According to HSE06 ΔSCF on r2SCAN+rVV10 geometries, an O atom (bonded to C, and to Zr of the surface) of intact adsorbed MeCHO on hydroxylated m-ZrO2(-111) slab with 4.5 bridge-bonded OH per nm² of surface (at a coverage of 0.75/nm²) (remark: its lab check passed, but had no case like this; a bond of the surface opens) has a core-level O 1s binding energy (from the vacuum level of the adsorbate-free surface, calibrated to one measured line) of 535.42 eV and a core-level O 1s binding-energy shift (relative to the substrate's own line) of 0.78 eV. At the HSE06 ΔSCF on r2SCAN+rVV10 geometries level, an O atom (in C4FeO4; bonded to C; 3.8 Å above the adsorbate-free surface's top heavy atom; one of 2 alike) of the adsorbed product of the step Fe(CO)5 → Fe(CO)4* + CO on hydroxylated alpha-phase Al2O3 (0001) with 15.3 × 10¹⁴ bridging OH groups per cm² (at a coverage of 0.73/nm²) (remark: its lab check passed, but had no case like this; the product may have lower forms; less sure, as electrons probably drifted into a level that the hole pulls down) shows a core-level O 1s binding energy (from the vacuum level of the adsorbate-free surface, calibrated to one measured line) of 537.42 eV and a core-level O 1s binding-energy shift (relative to the substrate's own line) of 3.26 eV. At the r2SCAN ΔSCF on r2SCAN+rVV10 geometries level, an O atom (bonded to H and C, and to La of the surface; donating an H bond to O) of intact adsorbed HCOOH on hydroxylated hexagonal La2O3(0001) (10.0 OH/nm²) (at a coverage of 0.83/nm²) (remark: its lab check passed, but had no case like this; one of several forms of this termination; the surface is metastable, as it has a lower form; at best metastable, as a reacted form is lower; a bond of the surface opens; a little less sure, as it converged slowly) shows a core-level O 1s binding energy (from the vacuum level of the adsorbate-free surface, calibrated to one measured line) of 535.97 eV. At the r2SCAN ΔSCF on r2SCAN+rVV10 geometries level, an O atom (bonded to H and C, and to Hf of the surface; donating an H bond to O) of intact adsorbed hexafluoroacetylacetone (enol) on F-terminated amorphous HfO2 (6.7 F nm⁻²) (at a coverage of 0.84/nm²) (remark: its lab check passed, but had no case like this; one small patch, and a learned potential made the glass; the surface is metastable, as it has a lower form; a bond of the surface opens) shows a core-level O 1s binding energy (from the vacuum level of the adsorbate-free surface, calibrated to one measured line) of 539.65 eV, a core-level O 1s binding-energy shift (relative to the substrate's own line) of 4.02 eV, an initial-state part of the O 1s shift (relative to the substrate's own line) of 2.66 eV and a final-state (screening) part of the O 1s shift (relative to the substrate's own line) of 1.36 eV. At the r2SCAN ΔSCF on r2SCAN+rVV10 geometries level, a surface O atom (bonded to H and Si, and to Mo of the adsorbate; 3.4 Å below the adsorbate-free surface's top heavy atom) beside intact adsorbed MoCl5 on α-cristobalite SiO2(101) with 2.4 OSiMe3 and 2.4 OH per nm² (coverage 0.61 per nm²) (remark: its lab check passed, but had no case like this; one of several forms of this termination) shows a core-level O 1s binding energy (from the vacuum level of the adsorbate-free surface, calibrated to one measured line) of 538.65 eV, a core-level O 1s binding-energy shift (relative to the substrate's own line) of 1.39 eV, an initial-state part of the O 1s shift (relative to the substrate's own line) of 1.55 eV and a final-state (screening) part of the O 1s shift (relative to the substrate's own line) of -0.16 eV. At the RPBE ΔSCF on r2SCAN+rVV10 geometries level, an O atom (in CO; bonded to C) of the adsorbed product of the step W(CO)6 → W(CO)5* + CO* on pristine Cu(111) (at a coverage of 1.14/nm²) (remark: its lab check passed, but had no case like this; the product may have lower forms) shows a core-level O 1s binding energy (from the Fermi level, calibrated to one measured line) of 531.32 eV. According to r2SCAN ΔSCF on r2SCAN+rVV10 geometries, a surface O atom (bonded to H and Ga; accepting an H bond from N, donating an H bond to O; level with the adsorbate-free surface's top heavy atom) beside reacted aniline (turned into C6H8N (with H from the slab, with no bond to the surface)) on GaN(0001) with 75% OH and 25% H2O on the top-layer Ga sites (at a coverage of 0.95/nm²) (remark: its lab check passed, but had no case like this; the slab has an unscreened polarization field; the surface is metastable, as it has a lower form; the slab's own field lowers the top's lines by roughly 0.2 eV against the substrate's; other products may be lower) has a core-level O 1s binding energy (from the vacuum level of the adsorbate-free surface, calibrated to one measured line) of 536.02 eV. At the PBEsol ΔSCF on r2SCAN+rVV10 geometries level, a surface O atom (bonded to Ti, and to Ti of the adsorbate; 0.1 Å below the adsorbate-free surface's top heavy atom; one of 2 alike) beside the adsorbed product of the step O-H* + O-Ti(NEt2)3* → (O)2Ti(NEt2)2* + HNEt2 (earlier: Ti(NEt2)4 binds at O-H and loses NEt2 as HNEt2) on hydroxylated anatase TiO2(001) at a terminal OH coverage of 4.7 nm⁻² (at a coverage of 0.78/nm²) (remark: its lab check passed, but had no case like this; the real surface's full reconstruction is left out; the product may have lower forms) shows a core-level O 1s binding energy (from the vacuum level of the adsorbate-free surface, calibrated to one measured line) of 535.75 eV and a core-level O 1s binding-energy shift (relative to the substrate's own line) of 0.07 eV. At the RPBE ΔSCF on r2SCAN+rVV10 geometries level, an O atom (in CH3O; bonded to C, and to 3 Ta of the surface) of reacted MeOH (split into CH3O (on Ta) and H (on Ta)) on bare θ-TaN(0001), ending in Ta (at a coverage of 1.12/nm²) (remark: its lab check passed, but had no case like this; the surface is metastable, as it has a lower form; other products may be lower) shows a core-level O 1s binding energy (from the Fermi level, calibrated to one measured line) of 532.68 eV. According to r2SCAN ΔSCF on r2SCAN+rVV10 geometries, a surface O atom (bonded to 2 Zn, and to Cl of the adsorbate; 1.6 Å below the adsorbate-free surface's top heavy atom) beside reacted ClF3 (split into ClF2 (on O and Zn) and F (on Zn)) on fluorinated wurtzite ZnO(10-10) with 11.9 F per nm² (at a coverage of 0.75/nm²) (remark: its lab check passed, but had no case like this; the surface is metastable, as it has a lower form; other products may be lower; less sure, as electrons probably drifted into a level that the hole pulls down) has a core-level O 1s binding energy (from the vacuum level of the adsorbate-free surface, calibrated to one measured line) of 539.54 eV, a core-level O 1s binding-energy shift (relative to the substrate's own line) of 2.37 eV and a final-state (screening) part of the O 1s shift (relative to the substrate's own line) of 0.23 eV. At the HSE06 ΔSCF on r2SCAN+rVV10 geometries level, a surface O atom (bonded to H and Si, and to Nb of the adsorbate; donating an H bond to O; 0.1 Å below the adsorbate-free surface's top heavy atom) beside intact adsorbed NbCl5 on OH- and H-passivated Si(100)-2×1 (one of each per dimer, OH lining one side of the row and H the other) (at a coverage of 0.85/nm²) (remark: its lab check passed, but had no case like this; the surface is metastable, as it has a lower form) shows a core-level O 1s binding energy (from the vacuum level of the adsorbate-free surface, calibrated to one measured line) of 537.14 eV. At the LAK ΔSCF on r2SCAN geometries level, an O atom (bonded to 2 Zr at 2.13 to 2.23 Å and 2 Hf at 2.16 to 2.23 Å; 2.8 Å from the defect's centre; 4.1 Å into the orthorhombic Hf0.5Zr0.5O2 from the electrode's outer plane that the polarization points towards) at interstitial F (2.5 Å into the orthorhombic Hf0.5Zr0.5O2 from the electrode's outer plane that the polarization points towards) in a stack of W(001)/orthorhombic Hf0.5Zr0.5O2/W(001) stack with 6.0 extra O atoms per nm² (remark: atoms' shifts narrowly missed their lab check; one small model of the interface; the stack has a lower, rebuilt form; includes a wider rearrangement of the stack; the oxide's binding energies are probably too high) shows a core-level O 1s binding energy (from the Fermi level, calibrated to one measured line) of 530.87 eV. According to r2SCAN ΔSCF on r2SCAN+rVV10 geometries, an O atom (bonded to C, and to In of the surface; accepting an H bond from O) of intact adsorbed acetylacetone (enol) on adsorbate-free In2O3(111) in the bixbyite structure (at a coverage of 0.56/nm²) (remark: at best metastable, as a reacted form is lower) has a core-level O 1s binding energy (from the vacuum level of the adsorbate-free surface, calibrated to one measured line) of 536.22 eV, a core-level O 1s binding-energy shift (relative to the substrate's own line) of 1.28 eV, an initial-state part of the O 1s shift (relative to the substrate's own line) of 0.15 eV and a final-state (screening) part of the O 1s shift (relative to the substrate's own line) of 1.13 eV. At the RPBE ΔSCF on r2SCAN+rVV10 geometries level, an O atom (bonded to C; O-C 1.14 Å) of intact adsorbed Ni(CO)4 on clean NiSi(010) slab (Miller indices referred to the Pnma cell with b shortest) (at a coverage of 0.89/nm²) (remark: its lab check passed, but had no case like this; the thin slab distorts; the surface is metastable, as it has a lower form; partly dissociated, with a bond stretched by over 18%; at best metastable, as a reacted form is lower; a charge-transfer final state, so the main line may lie higher) shows a core-level O 1s binding energy (from the Fermi level, calibrated to one measured line) of 533.13 eV. At the PBEsol ΔSCF on r2SCAN+rVV10 geometries level, a surface O atom (bonded to 2 Ga, and to Al of the adsorbate; level with the adsorbate-free surface's top heavy atom) beside reacted AlMe3 (split into C2H6Al (on Ga and O) and CH3 (on Ga)) on clean (010) surface of β-Ga2O3 (at a coverage of 0.73/nm²) (remark: its lab check passed, but had no case like this; the surface is metastable, as it has a lower form; other products may be lower) shows a core-level O 1s binding energy (from the vacuum level of the adsorbate-free surface, calibrated to one measured line) of 536.88 eV and a core-level O 1s binding-energy shift (relative to the substrate's own line) of 0.45 eV. According to PBEsol ΔSCF on r2SCAN geometries, the mean line of the regular O atoms 3 to 5.5 Å from the metal in the amorphous Al2O3 in a stack of metal-insulator-metal stack (amorphous Al2O3, TaN(001) electrodes) (remark: one small model of the interface; the stack has a lower, rebuilt form; the oxide's binding energies are probably too high) has a core-level O 1s binding energy (from the Fermi level, calibrated to one measured line) of 532.60 eV. According to r2SCAN ΔSCF, an O atom (bonded to 1 H at 0.99 Å and 3 Hf at 2.23 to 2.66 Å; bonded to the added H; 2.8 Å into the amorphous HfO2 from the electrode's outer plane) at H on O's site (1.9 Å into the amorphous HfO2 from the electrode's outer plane) in a stack of a-HfO2 between platinum (111) contacts (remark: atoms' shifts narrowly missed their lab check; one small model of the interface; the stack has a lower, rebuilt form; includes a wider rearrangement of the stack; atoms move off their sites; the oxide's binding energies are probably too high) has a core-level O 1s binding energy (from the Fermi level, calibrated to one measured line) of 530.60 eV. According to r2SCAN ΔSCF on r2SCAN+rVV10 geometries, an O atom (in ClMoO2; bonded to Mo, and to Co of the surface) of the adsorbed product of the step MoO2Cl2 → MoO2Cl* + Cl* on pristine Co(0001) (at a coverage of 1.19/nm²) (remark: its lab check passed, but had no case like this; the product may have lower forms) has a core-level O 1s binding energy (from the Fermi level, calibrated to one measured line) of 530.02 eV. At the HSE06 ΔSCF on r2SCAN+rVV10 geometries level, an O atom (in CHO; bonded to C, and to Si of the surface) of reacted HCOOH (split into OH (on Si) and CHO (on N and Si)) on clean (0001) surface of β-Si3N4 (at a coverage of 0.67/nm²) (remark: its lab check passed, but had no case like this; the surface is metastable, as it has a lower form; other products may be lower; less sure, as electrons probably drifted into a level that the hole pulls down) shows a core-level O 1s binding energy (from the vacuum level of the adsorbate-free surface, calibrated to one measured line) of 539.07 eV. At the r2SCAN ΔSCF on r2SCAN+rVV10 geometries level, a surface O atom (bonded to Ga and 2 Zn; 2.8 Å below the adsorbate-free surface's top heavy atom) beside intact adsorbed (3-dimethylaminopropyl)dimethylindium on amorphous InGaZnO4 with a surface OH density of 6.9 nm⁻² (at a coverage of 0.86/nm²) (remark: its lab check passed, but had no case like this; one small patch, and a learned potential made the glass; the surface is metastable, as it has a lower form; partly dissociated, with a bond stretched by over 18%; a bond of the surface opens) shows a core-level O 1s binding energy (from the vacuum level of the adsorbate-free surface, calibrated to one measured line) of 534.85 eV, a core-level O 1s binding-energy shift (relative to the substrate's own line) of 0.31 eV, an initial-state part of the O 1s shift (relative to the substrate's own line) of -0.14 eV and a final-state (screening) part of the O 1s shift (relative to the substrate's own line) of 0.45 eV. According to r2SCAN ΔSCF, an added O atom (bonded to 1 Al at 1.82 Å and 3 W at 2.02 to 2.36 Å; 1.3 Å outside the electrode's outer plane) at interstitial O (1.3 Å outside the electrode's outer plane) in a stack of amorphous Al2O3 layer between (110)-oriented tungsten electrodes with an additional 6.2 oxygen atoms per square nanometre (remark: atoms' shifts narrowly missed their lab check; one small model of the interface; the stack has a lower, rebuilt form; the oxide's binding energies are probably too high) has a core-level O 1s binding energy (from the Fermi level, calibrated to one measured line) of 531.28 eV. According to r2SCAN ΔSCF on r2SCAN+rVV10 geometries, an O atom (in C5H7O2; bonded to 2 C) of reacted acetylacetone (enol) (split into C5H7O2 (on C) and H (on C)) on bare diamond(100), with symmetric dimers (2×1) (at a coverage of 0.99/nm²) (remark: other products may be lower) has a core-level O 1s binding energy (from the vacuum level of the adsorbate-free surface, calibrated to one measured line) of 537.39 eV. According to RPBE ΔSCF on r2SCAN+rVV10 geometries, an O atom (in C5H7O; bonded to C, and to 3 Ti of the surface) of reacted acetylacetone (enol) (split into C5H7O (on Ti), O (on Ti) and H (on Ti)) on pristine Ti(0001) (at a coverage of 0.84/nm²) (remark: its lab check passed, but had no case like this; other products may be lower) has a core-level O 1s binding energy (from the Fermi level, calibrated to one measured line) of 531.61 eV.